r2SCANh run on Bi2Ge3O9 (space group P63/m) finished: calculated width of the largest electronic gap close to EF = 4.420 eV, calculated energy gap between occupied and unoccupied states = 4.420 eV
DFT-HSE06 run on Ru3Te8 (space group R-3), P_Te (3-fold site), substituted fraction x = 1/24 finished: calculated width of the largest electronic gap close to EF = 0.227 eV, calculated energy gap between occupied and unoccupied states = 0.000 eV
DFT-PBEsol run on CsRbHgTe (space group F-43m), Sb substituting for Te, 1 in 8 finished: calculated width of the largest electronic gap close to EF = 1.349 eV, calculated energy gap between occupied and unoccupied states = 0.000 eV
r2SCAN+D3(BJ)-ATM run on Rb2PdO2 (space group Immm), N substituting for O, 1 in 14 finished: calculated width of the largest electronic gap close to EF = 0.948 eV, calculated energy gap between occupied and unoccupied states = 0.948 eV